{"compound": "tetragonal SnPd6Ca", "space_group": "P4/mmm, #123", "system": "interstitial carbon", "method": "r2SCAN meta-GGA", "binding energy Eb of one inserted C atom [eV]": 0.20, "ΔV on adding one C atom [Å³]": 4.9, "C-induced change in net cell magnetic moment (one atom added) [μB]": 0.00}